## amorphous In-Ga-Zn-O (In:Ga:Zn = 2:1:3), Zn atom (bonded to 4 O; 3.03 Å from the defect) at an O vacancy holding two H (charge 0; as two H on metals; the missing O was bonded to 3 In and 1 Zn; nearest metals In at 2.0 Å, In at 2.1 Å, Zn at 2.5 Å, In at 2.6 Å and Zn at 3.2 Å)
LAK on r²SCAN geometries results
remark: such values missed their lab check; a learned potential made the glass
nuclear quadrupole coupling constant C_Q of ⁶⁷Zn: -24.6 MHz

## amorphous ternary oxide containing indium and zinc in a mole ratio of 1 to 2, Zn atom (bonded to 4 O; 2.37 Å from the defect) at interstitial H (charge -1; as a hydroxyl; nearest metals Zn at 2.4 Å, Zn at 2.4 Å, In at 2.6 Å, In at 2.7 Å and Zn at 2.7 Å)
DFT (r2SCAN) results
remark: such values missed their lab check; a learned potential made the glass; it may ionize in a larger cell; metals trap two of the electrons, and in HSE06 such forms are almost never as stable as charge +1; includes a lasting rearrangement of the glass
nuclear quadrupole coupling constant C_Q of ⁶⁷Zn: 19.9 MHz
η_Q: 0.28